Formula, Symmetry, Functional, Remark, SnSiGe₂–PbSiGe₂ mixing energy (Cm endmembers as reference) [meV/atom]
Sn2PbSi3Ge6, Cm, BLYP, doubtful: it includes the strain energy of another functional's geometry, 4.394